{"compound": "AlGa₃P₃Sb", "space_group": "Cm, No. 8", "method": "PBEsol", "calculated bandgap energy [eV]": 0.00}